ωB97M-V//PBE0-D3(BJ) run on gas-phase reaction AlHBr2 → AlBr2 + H (remark: not checked against measurements) finished: ΔH_298K of reaction = 348.7 kJ mol⁻¹
r2SCAN+rVV10//PBE0-D3(BJ) run on gas-phase reaction SiCl3N(C(CH3)(NCH3))(CH3) → SiCl3N(C(CH3)(N))(CH3) + CH3 (remark: not checked against measurements) finished: ΔH_298K of reaction = 328.8 kJ mol⁻¹
PW6B95-D3(BJ)//ωB97X-D3(BJ) run on the gas-phase ligand exchange SiH3N(CH3)2 + AlI3 → SiH3I + Al(N(CH3)2)I2 (remark: not checked against measurements) finished: 298 K reaction enthalpy = 14.1 kJ mol⁻¹
ωB97M-V//ωB97X-D3(BJ) run on gas-phase reaction CH3CH2OH + Si(OCH3)(OSiH3)3 → CH3OH + Si(OSiH3)3(OCH2CH3), second reactant: a molecular model of a methoxy group; surface modeled: silica (remark: not checked against measurements) finished: 298 K reaction enthalpy = -1.9 kJ mol⁻¹, Gibbs free energy of reaction at 100 °C and 1 bar = 5.6 kJ mol⁻¹, Gibbs free energy of reaction at 200 °C and 1 bar = 7.6 kJ mol⁻¹, Gibbs free energy of reaction at 300 °C and 1 bar = 9.6 kJ mol⁻¹, Gibbs free energy of reaction at 400 °C and 1 bar = 11.7 kJ mol⁻¹
r2SCAN-D4//ωB97X-D3(BJ) run on reaction of Ga(CH₃)₃ with SiHCl₃ to form Ga(SiCl₃)(CH₃)₂ and CH₄ in the gas phase (remark: not checked against measurements) finished: 298 K reaction enthalpy = -41.3 kJ mol⁻¹
ωB97M-V//PBE0-D3(BJ) run on the gas-phase reaction CH3CH(CH3)NCHCHNH → CH3CHCH2 + NHCHCHNH (remark: not checked against measurements) finished: ΔH_298K of reaction = 92.8 kJ mol⁻¹